Computed values

| Formula | Space group | Case | Theory | Remark | Result | experiment |
|---|---|---|---|---|---|---|
| rhombohedral ordered Mg0.25Zn0.75O | R3m | ε_[1-100] = +3%, uniaxial | GGA-PBEsol | - | volume 11.9 Å³ per atom | - |
| trigonal VTiS4 | P-3m1 | under biaxial strain of -1.6% in the (0001) plane | DFT-LDA | - | net moment 0.05 μB per atom | - |
| luzonite Ga0.75Al0.25As | P-43m | under 6 GPa | GW (G₀W₀@PBE) | - | theoretical smallest direct gap 1.686 eV | Ga0.75Al0.25As (alloy, F-43m): band gap 1.81 eV (film, 300 K, direct, reflectivity) |
| orthorhombic Al2TaTi | Pmmm | - | GGA-PBEsol | without LO-TO splitting | top optical phonon 320 cm⁻¹ | - |
| ScInN2 | P3m1 | - | GGA-PBEsol | - | energy of formation -0.87 eV per atom | - |
| monoclinic Al2Sc2GaYN6 | C2 | - | GGA-PBE | - | shortest distance from Y to its first shell of neighbours 2.298 Å; longest distance from Y to its first shell of neighbours 2.374 Å | - |
| cubic YB6 | Pm-3m | - | PET-OMAD-S (machine-learned potential) | without LO-TO splitting | top optical phonon 1352 cm⁻¹ | - |
| Sb4Se2STe3 | Cm | +3% biaxial strain in the (010) plane | GGA-PBEsol | doubtful: the average over energy may be far from the value at the Fermi level itself, and can even change the other way | density of states within about 0.2 eV of the Fermi level 0.158 states/eV per atom | - |